Simulation summary

CuAl2(111) slab in #140, outer planes as cut: Cu2/Al/Al2/Al at depths of 0.0/0.2/0.8/1.4 Å, axes: 6.0 × 6.0 × 4.9 Å by RPBE//rev-vdW-DF2 (remark: not checked against measurements) → surface energy (at mid-range chemical potentials) 1.24 J m-2
Mo3Si(110) slab in #223, outer planes as cut: Si2/Mo2/Mo2/Mo2 at depths of 0.0/0.9/1.7/2.6 Å by r2SCAN+rVV10//rev-vdW-DF2 (remark: not checked against measurements) → surface energy (at mid-range chemical potentials) 2.51 J m-2
free-standing (011) slab of nonpolar orthorhombic (Pbcn) Hf0.5Zr0.5O2 with 3 cation layers, clean slab, Hf and Zr on alternating planes, indexed to a 4.9 × 5.7 × 5.2 Å bulk cell by one-shot HSE06 on r2SCAN+rVV10 orbitals and geometries (remark: not checked against measurements; it may have no barrier to the lower form; only metastable) → surface energy (mean of both faces) 1.73 J m-2, E − E(bulk monoclinic P21/c) 1459.2 meV per cation
CoSi in P213, (110) surface, outer planes as cut: Si/CoSi/Co/Co at depths of 0.0/0.6/1.2/1.5 Å by r2SCAN+rVV10//rev-vdW-DF2 (remark: not checked against measurements) → surface energy 2.38 J m-2
substrate-free ZrO2 film with a thickness of 6 cation layers, cut parallel to the (001) plane of the polar Pca21 crystal, polar c axis, 1×2 supercell, 2 OH⁻ adsorbed on the positive surface and as many H⁺ on the negative surface per 53 Å² cell by one-shot HSE06 on r2SCAN+rVV10 orbitals and geometries (remark: not checked against measurements) → surface energy (mean of both faces, relative to the crystal and free H2O at 0 K) 1.09 J m-2, energy above the monoclinic bulk (space group P21/c), with H2O referenced to the free molecule at 0 K 363.9 meV per cation, relative energy of the parent bulk polymorph, referenced to bulk monoclinic P21/c 62.4 meV per cation
a free-standing (11-20) film of 10 cation layers cut from wurtzite (P63mc) AlN, with 1 HCl taken up on each face per 27 Å² cell by LDA on r2SCAN+rVV10 geometries (remark: not checked against measurements) → surface energy (mean of both faces, relative to the crystal and free HCl at 0 K) 0.79 J m-2, formation energy from bulk wurtzite (P63mc) and free HCl molecules at 0 K 131.3 meV per cation, E_ads per HCl on the clean slab (negative if exothermic) -2.987 eV
freestanding (010)-oriented film of θ-phase Al2O3 (C2/m, 7 cation layers thick), Miller indices referred to a 11.8 × 2.9 × 5.6 Å cell, clean surface by one-shot HSE06 on r2SCAN+rVV10 orbitals and geometries (remark: not checked against measurements; it may have no barrier to the lower form; only metastable) → surface energy (mean of both faces) 1.96 J m-2, energy relative to the bulk α (corundum, R-3c) phase 605.6 meV per cation
HfSi(111) slab in #62, outer planes as cut: Si/Si/Hf/Si at depths of 0.0/0.4/1.0/1.2 Å, axes: 6.9 × 3.8 × 5.2 Å by rev-vdW-DF2 (remark: not checked against measurements) → surface energy (at mid-range chemical potentials) 1.96 J m-2, surface energy (Si-poor limit) 2.09 J m-2, surface energy (Si-rich limit) 1.83 J m-2